[ωB97M-V/SMD//B3LYP-D4] wet-etch step in which aqueous OH⁻ breaks the Si-Ge bond of the SiGe cluster model SiH2F-GeH3, 3 extra explicit H2O, [etchant] = 1 M, associative pathway (remark: this method missed its lab check; the change with temperature is unreliable; rough, as its top isn't a saddle; ωB97M-V's barriers for Ge and SiGe are far above those from measured etch rates): decadic logarithm of the Eyring–Polanyi rate per bond in s⁻¹ at 80 °C with etchant at 1 mol dm⁻³ = 7.0
[PBE0-D3(BJ)/SMD//B3LYP-D4] the aqueous oxidation of the Si-Si bond of Si(OH)3-SiH2PH2 (a cluster model of phosphorus-doped silicon) by H2O2, 3 further explicit waters, etchant at 1 mol/L, multistep oxidation (remark: this method missed its lab check; the change with temperature is unreliable): decadic logarithm of the Eyring–Polanyi rate per bond in s⁻¹ at 80 °C with etchant at 1 mol dm⁻³ = -2.4
[r²SCAN-D4/SMD//B3LYP-D4] Si–Si bond cleavage in the silicon cluster model SiH3-SiH3 by HF2⁻ in aqueous solution, microsolvated by 6 additional H2O, c(etchant) = 1 mol/L, direct path without an adduct (remark: this method missed its lab check; the change with temperature is unreliable): decadic logarithm of the Eyring–Polanyi rate per bond in s⁻¹ at 80 °C with etchant at 1 mol dm⁻³ = -3.1
[PBE0-D3(BJ)/SMD//B3LYP-D4] the aqueous cleavage of the Ti-N bond of Ti(OH)3-NHTi(OH)3 (a cluster model of the oxidised surface of a nitride of Ti) by water (helped by NH3), 3 further explicit waters, etchant at 1 mol/L, hydrolysis (remark: this method missed its lab check; the change with temperature is unreliable; the metal has fewer neighbors than in many solids, so may react far more easily than its film; the metal may hold too few waters; ωB97M-V's barriers on metals are below measured ones; forms with a further bridge, which can be much lower, were left out): decadic logarithm of the Eyring–Polanyi rate per bond in s⁻¹ at 80 °C with etchant at 1 mol dm⁻³ = 9.8
[PBE0-D3(BJ)/SMD//B3LYP-D4] HF-mediated aqueous-phase cleavage of the Si-O bond at Si(OH)2-O in the ring Si(OH)2O(SiH2O)3, standing for SiO2, 3 extra explicit H2O, [etchant] = 1 M, associative pathway (remark: this method missed its lab check): decadic logarithm of the Eyring–Polanyi rate per bond in s⁻¹ at 25 °C with etchant at 1 mol dm⁻³ = 2.0
[ωB97M-V/SMD//B3LYP-D4] aqueous oxidation of the Si-H bond of Si-H on the dimer of a nine-atom cage cut from Si(100) and capped with H (a cluster model of silicon) by peracetic acid, 3 additional explicit water molecules, 1 M etchant, single-step oxidation (remark: this method missed its lab check; the change with temperature is unreliable): decadic logarithm of the Eyring–Polanyi rate per bond in s⁻¹ at 80 °C with etchant at 1 mol dm⁻³ = -8.7
[ωB97M-V/C-PCM//B3LYP-D4] hydrolysis of the Ge–Si bond in the SiGe cluster model Ge(SiH3)(OH)2-SiH3 by H2O in aqueous solution, microsolvated by 2 additional waters, in pure water, direct adduct-free channel (remark: this method missed its lab check; the change with temperature is unreliable; ωB97M-V's barriers for Ge and SiGe are far above those from measured etch rates): log10 of the per-bond transition state theory rate in s⁻¹ at 80 °C in pure H2O = -13.4, log10 of the per-bond transition state theory rate in s⁻¹ at 160 °C in pure H2O = -10.1
[PBE0-D3(BJ)/SMD//B3LYP-D4] Ge-H oxidation in Ge(GeH3)(SiH3)2-H (SiGe model cluster) by CH3COOOH(aq), 3 additional explicit water molecules, 1 M etchant, single-step oxidation (remark: this method missed its lab check; the change with temperature is unreliable; B3LYP-D4 and ωB97M-V disagree, so the saddle may be misplaced; ωB97M-V's barriers for Ge and SiGe are far above those from measured etch rates): decadic logarithm of the Eyring–Polanyi rate per bond in s⁻¹ at 80 °C with etchant at 1 mol dm⁻³ = -1.9